When Cu4Si2TeSe5 (P1) is calculated with DFT-LDA (remark: doubtful: it includes the strain energy of another functional's geometry), the ΔH_f is -0.10 eV per atom.